[PET-OMat-S (machine-learned potential)] Co2Sb (P4/nmm), (100) surface, 3.7 Å film: γ_surf = 1.02 J m⁻²
[PET-OMat-S (machine-learned potential)] Ga3Al2P5(010) (Cm, No. 8), 5.7 Å thick film: γ_surf = 0.85 J m⁻²
[PBE] Y2Sc2InN5(110) (I4/mmm, No. 139), 7.1 Å thick film: γ_surf = 0.88 J m⁻²
[PBE] CdZn5O6 (P3m1), P substituting for O (site 4 of 6), 4.17% P: unit-cell parameter a = 3.341 Å, unit-cell edge length c = 16.53 Å, average bond length at the dopant site (4 nearest neighbors) = 2.254 Å, ΔV_atom/V_atom = 2.371 %
[PBEsol] Ti3NbSi8 (Amm2, No. 38), arsenic dopant on a silicon site (As_{Si}) (next to 2 Nb, 4 Si and 2 Ti), 3.12% As substitution: N(E) within ~0.4 eV of EF = 0.364 states/eV per atom
[PBEsol] Cd2MgSe3 (I-4m2), (100) surface, 6.4 Å film: γ_surf = 0.42 J m⁻²
[PBE] TaNbN2(11-20) (P-6m2, No. 187), 7.4 Å thick film: mean nearest-neighbour (NN) spacing = 2.144 Å, separation of the film's two opposite outermost atomic planes = 5.738 Å, min. internuclear distance = 2.048 Å
[PET-MAD-S 1.6+D3(BJ) (machine-learned potential)] YGa2AlN4 (Pm, No. 6): Hill shear modulus = 64.47 GPa, VRH Young's modulus = 170.7 GPa, max. Γ phonon freq. (computed cell) = 777.3 1/cm
[LDA] wurtzite GaN(10-10) (P63mc, No. 186), 8.4 Å thick film: theoretical minimum vertical band gap = 1.553 eV; vs lab value: bulk GaN (P63mc): band gap = 3.3 eV (0 K, direct)
[LDA] CoV2Se4 (C2/m), (010) surface, 8.3 Å film (remark: doubtful: it includes the strain energy of another functional's geometry): γ_surf = 1.03 J m⁻²
[r2SCAN+rVV10] Y2GeI2 (R-3m), sheet, 1 layer: cleavage energy = 0.22 J m⁻²
[r2SCAN] ZnO (P63mc), Cu substituting for Zn (site 1 of 2), 25% Cu: unit-cell parameter a = 3.212 Å, unit-cell edge length c = 10.54 Å, average bond length at the dopant site (4 nearest neighbors) = 1.973 Å, ΔV_atom/V_atom = -0.994 %